Computed values

## Mg$_{2}$Al$_{3}$InS$_{8}$ (#166)
LDA results
remark: doubtful: it includes the strain energy of another functional's geometry
alloy formation enthalpy from the Fd$\bar{3}$m parent compounds MgIn$_{2}$S$_{4}$ and MgAl$_{2}$S$_{4}$: 10.40 meV/atom